Computed values

Q: What does vdW-DF3-opt2 give for a (101)-oriented surface of AuCu (I41/amd) (10.3 Å thick film)?
A: The density of electronic states g(E) within roughly 0.2 eV on either side of the Fermi level is 0.310 states/eV per atom.